DFT results

At the r2SCAN level, Ru2Si4Y3 [C2/m, no. 12] shows a ρλ along the worst axis of 37.0 ×10⁻¹⁶ Ω m².